Calculated properties

[binary-encounter-Bethe (BEB) theory on Hartree-Fock orbitals with an ωB97M-V threshold] gaseous LaH(OEt)2, name: diethoxohydridolanthanum (remark: not checked against measurements): electron collisional ionisation rate coefficient in a Maxwellian plasma with kT_e = 2 eV = 7.7e-16 m³/s, electron collisional ionisation rate coefficient in a Maxwellian plasma with kT_e = 3 eV = 5e-15 m³/s, electron collisional ionisation rate coefficient in a Maxwellian plasma with kT_e = 5 eV = 2.9e-14 m³/s, electron collisional ionisation rate coefficient in a Maxwellian plasma with kT_e = 10 eV = 1.4e-13 m³/s